Within r2SCAN meta-GGA, a neutral interstitial F atom in rhombohedral CaLa2CoO6 (R-3, No. 148) (30-atom cell) is found to have a largest shift of a host atom of 2.087 Å.